p-OSG (SiCOH) with 2 CH3 per 3 Si (cell composition Si<sub>27</sub>C<sub>18</sub>O<sub>45</sub>H<sub>54</sub>), reaction Si-CH3 + H2S → Si-SH + CH4 of one molecule with one Si-CH3 bond, at one 1.84 Å bond picked as typical, with the attacked Si bonded to O at 1.62, O at 1.62, O at 1.64 and C at 1.84 Å, and the leaving C to H at 1.09, H at 1.09, H at 1.10 and Si at 1.84 Å at angles of 111°, 111° and 111° to the bond; r2SCAN on r2SCAN+rVV10 geometries (remark: the same calculation in r2SCAN+rVV10 missed its lab check on reaction energies; the glass is a bond-switching model); reaction energy (relative to the gas-phase molecule and pristine glass, by-product in the gas phase, negative if exothermic): -0.63 eV
clean (001) facet of m-HfO<sub>2</sub>, etch step *HfF2 + HF(g) → *HfF2-F + H (on 1 O), where F is shared with Hf (HF splitting its H-F bond; once the site has reacted with 2 HF), 1.06 nm² cell; r2SCAN+rVV10 (remark: not checked against measurements; the product is barely a minimum; the surface is metastable, as it has a lower form); energy of the product relative to the separated reactants: -0.30 eV
reaction Zr(cyclo[CCHCHCHCH])(CH3)2(Cp)* → Zr(CH3)2(Cp)* + cyclo[CCHCHCHCH]* on Si-terminated ZrSi2(021) (axes c < a < b); optB88-vdW//rev-vdW-DF2 (remark: this method puts whole depositions too far uphill); ΔE<sub>rxn</sub> (species adsorbed separately): -0.06 eV
α-AlF3(01-12) with one added AlF3 unit, ligand transfer F* + Zn(acac)2 → acac* + ZnF(acac), which hands acac to the added Al atom (originally bonded to 5 F), 1.92 nm² cell; ωB97M-V//r2SCAN+rVV10 (remark: not checked against measurements; the product has a lower form); overall reaction energy, separated reactants to separated products: 0.22 eV
reaction iPr-amd* → CH3CH(CH3)NC(CH3)NC(CH3)CH3* + H* on Al/Cu-terminated θ-CuAl2(101), iPr-amd: N,N'-diisopropylacetamidinate; optB88-vdW//rev-vdW-DF2 (remark: not checked against measurements); ΔE<sub>rxn</sub> (species adsorbed separately): 0.29 eV
carbon-doped oxide (SiCOH) with one CH3 for every three Si (amorphous Si<sub>30</sub>C<sub>10</sub>O<sub>55</sub>H<sub>30</sub> model), reaction Si-O + CH3OH → Si-OCH3 + H-O of one molecule with one Si-O bond, at one 1.62 Å bond picked for a low transition state, with the attacked Si bonded to 4 O, and the leaving O to 2 Si at an angle of 122° to the bond; r2SCAN on r2SCAN+rVV10 geometries (remark: the same calculation in r2SCAN+rVV10 missed its lab check on reaction energies; the glass is a bond-switching model); E(product) − E(empty glass) − E(free molecule): -0.02 eV
elementary step CH<sub>3</sub>CH<sub>2</sub>I* → C<sub>2</sub>H<sub>5</sub>* + I* on PF<sub>3</sub>-covered Mo(110) with 3.6 preadsorbed PF<sub>3</sub> per nm², 1.12 nm² cell; rev-vdW-DF2 (remark: not checked against measurements); ΔE<sub>rxn</sub> (species adsorbed separately): -2.03 eV
phosphosilicate glass with one P to eight Si (modelled as Si32P4O74), reaction P-O + H2S → P-SH + H-O of one molecule with one P-O bond, mean over 3 typical bonds; PBE0-D3(BJ) on r2SCAN+rVV10 geometries (remark: the same calculation in r2SCAN+rVV10 missed its lab check on reaction energies; the glass is a bond-switching model); E(product) − E(empty glass) − E(free molecule): 0.87 eV
the reaction SiHF3* → SiHF2* + F* on Pt(111); rev-vdW-DF2 (remark: not checked against measurements); ΔE<sub>rxn</sub> (species adsorbed separately): 1.09 eV
reaction HI* → H* + I* on Rh(111) precovered with 1.9 (EtCp) per nm², 1.57 nm² cell; rev-vdW-DF2 (remark: not checked against measurements); ΔE<sub>rxn</sub> (species adsorbed separately): -2.10 eV
amorphous SiO<sub>2</sub> slab carrying 4.1 F atoms per nm² of surface, etch step (*O)SiF3 + CF2(g) → SiF3-CF2-*O (CF2 inserting into the Si-O back bond; once the site has reacted with 2 HF), at a site with one Si that starts bonded to F at 1.56, F at 1.57, F at 1.57 and O at 1.60 Å, whose 1.60 Å bond breaks, 1.45 nm² cell; r2SCAN+rVV10 (remark: not checked against measurements; an adsorbed atom ends beneath the surface; one patch of a glass that a learned potential made; one site of one small amorphous model; the surface is metastable, as it has a lower form); E(product) − E(separated reactants) at the best site found: -1.14 eV
CH<sub>2</sub>CNCH* → CH<sub>2</sub>CN* + CH* on Co/Si-terminated CoSi<sub>2</sub>(110); rev-vdW-DF2 (remark: not checked against measurements); ΔE<sub>rxn</sub> (species adsorbed separately): -0.04 eV
surface step NiCl<sub>2</sub>* → NiCl* + Cl* on the Ni termination of δ-Ni<sub>2</sub>Si(100) (cell axes b < a < c) covered beforehand with 7.6 CH<sub>3</sub> per nm², 1.05 nm² cell; rev-vdW-DF2 (remark: this method puts whole depositions too far uphill; the surface itself rearranges; the layer rearranges into a higher form than its reference, and a lower one may exist; the search may have missed a lower arrangement of the layer); ΔE<sub>rxn</sub> (species adsorbed separately): -0.46 eV
NH<sub>2</sub>/NH-terminated β-Si<sub>3</sub>N<sub>4</sub>(0001) (6.0 and 6.0 nm⁻², respectively), etch step (*N)2(*NH)SiF + HF(g) → (*N)2SiF2···*NH2 (HF adding across the Si-N back bond (to *NH), with a neighbouring group of the surface as the proton's relay), 1.50 nm² cell; ωB97M-V//r2SCAN+rVV10 with a CCSD(T) cluster correction (remark: not checked against measurements; other bonds change too); energy of the product relative to the separated reactants: 0.28 eV
reaction Al(iPr-amd)Cl* → Al(iPr-amd)* + Cl* on Al-terminated Ni2Al3(10-11), iPr-amd: N,N'-diisopropylacetamidinate; rev-vdW-DF2 (remark: this method puts whole depositions too far uphill); ΔE<sub>rxn</sub> (species adsorbed separately): 0.22 eV
Si<sub>0.5</sub>Ge<sub>0.5</sub>(100)-(2×1) with its dimer atoms each bearing one H, etch step F2(g) → 2 F (together on the site's own Si), with the surface's Ge-Si and Si-H parted, and Ge-H formed (the first reaction of F2 near the Si-Ge dimer bond of (*Ge)2(*GeH)SiH), near the site: one Ge atom starts bonded to H at 1.54, Si at 2.40, Si at 2.41, Si at 2.44 Å, 1.22 nm² cell; ωB97M-V//r2SCAN+rVV10 (remark: not checked against measurements; one random arrangement of the alloy; other bonds change too); energy of the product relative to the separated reactants: -7.42 eV